## HfPdO3(11-20) slab in R-3, d_slab = 8.2 Å
PBE results
remark: doubtful: the cells may differ in a second way, such as a distortion that only some of them made, so their differences needn't come from the stated change
electron affinity χ: 5.26 eV

## Al2GaP3(11-20) slab in P3m1, d_slab = 9.6 Å
LDA results
electron affinity χ: 4.86 eV

## TlBS3(0 1 0) slab in P2_1/c, d_slab = 11.8 Å
LDA results
electron affinity χ: 3.16 eV

## vacancy-ordered double perovskite TiRb2Cl6(1 1 1) slab in Fm-3m, d_slab = 11.8 Å
WC results
electron affinity χ: 4.37 eV

## α-quartz GeO2 in P3221, (0001) surface, 11.3 Å film
HSE06@PBE results
electron affinity χ: 4.66 eV

## Al3BAs4(11-20) slab in R3m, d_slab = 3.8 Å
LDA results
electron affinity χ: 4.12 eV

## KSbO2 in C2/c, (001) surface, 4.6 Å film
LAK results
electron affinity χ: 2.03 eV

## Bi2O2Te in I4/mmm, (101) surface, 7.7 Å film
PBEsol results
electron affinity χ: 3.34 eV

## Zn3MgO4(11-20) slab in P3m1, d_slab = 8.1 Å
r²SCAN results
electron affinity χ: 3.92 eV

## AlGaScN3(0 1 0) slab in Imm2, d_slab = 8.7 Å
r²SCAN results
electron affinity χ: 2.22 eV

## SnGeO4(0 0 1) slab in P2_1/c, d_slab = 7.4 Å
HSE06 results
electron affinity χ: 6.26 eV

## In3PAsSb(0 1 0) slab in Cm, d_slab = 4.4 Å
optB86b-vdW results
electron affinity χ: 3.75 eV